Computed values

Calculations on neutral tin on the germanium site (Sn_{Ge}) (site 3 of 5) in triclinic Sn4Ge5Si5 (P1) (28-atom cell, from the pure elements) with DFT (PBE) (remark: doubtful: it includes the strain energy of another functional's geometry) yield a ΔE_f of 0.32 eV.

With MACE-MPA-0+D3(BJ) (machine-learned potential), we obtain for a neutral sodium vacancy defect (Vac_{Na}) in cubic disodium oxide (Fm-3m) (48-atom cell, O-rich) a ΔE_f of -0.70 eV.

Calculations on a neutral nitrogen vacancy defect (Vac_{N}) in rock salt hafnium mononitride (Fm-3m) (32-atom cell, N-rich) with DFT (PBE) (remark: doubtful: it includes the strain energy of another functional's geometry) yield a ΔE_f of 3.28 eV.

With PET-OMAD-S+D3(BJ) (machine-learned potential), we obtain for a neutral tin vacancy defect (Vac_{Sn}) in a sheet of PtZrSn2S4Se4 (36-atom cell, from the pure elements) a ΔE_f of 3.35 eV.

Calculations on a neutral sodium vacancy defect (Vac_{Na}) (3-fold site) in orthorhombic sodium sulphide (Pnma) (24-atom cell, S-rich) with DFT (PBEsol) yield a ΔE_f of 1.20 eV.

Calculations on a neutral selenium vacancy defect (Vac_{Se}) (site 1 of 3) in monoclinic digallium triselenide (30-atom cell, Se-rich) with DFT (r2SCAN) yield a ΔE_f of 2.74 eV.

Calculations on a neutral silicon vacancy defect (Vac_{Si}) (site 4 of 5) in triclinic ordered Si0.5Ge0.5 (P1) (30-atom cell, Si-rich) with DFT (r2SCAN) (remark: doubtful: it includes the strain energy of another functional's geometry) yield a ΔE_f of 3.30 eV.

Calculations on a neutral tantalum vacancy defect (Vac_{Ta}) in rhombohedral ordered LiTa0.5Nb0.5O3 (R3) (40-atom cell, from the pure elements) with PET-OMat-S (machine-learned potential) yield a ΔE_f of 17.29 eV.

With SevenNet-l3i5+D3(BJ) (machine-learned potential), we obtain for a neutral lithium interstitial (Li_{i}) in trigonal ordered In0.5Al0.5N (P3m1) (36-atom cell, from the pure elements) a ΔE_f of -0.08 eV.

With DFT (PBE), we obtain for a neutral boron interstitial (B_{i}) in monoclinic ordered Zr0.25Ti0.75Si (Pm) (32-atom cell, from the pure elements) a ΔE_f of 1.04 eV.

With DFT (PBEsol), we obtain for a neutral silicon vacancy defect (Vac_{Si}) (site 1 of 2) in tr6-calcium disilicide (24-atom cell, Ca-rich) a ΔE_f of 0.16 eV.

With PBE+D3(BJ), we obtain for neutral gallium on the tellurium site (Ga_{Te}) in trigonal ordered In0.75Ga0.25Te0.25Se0.75 (P3m1) (32-atom cell, from the pure elements) (remark: doubtful) a ΔE_f of 1.78 eV.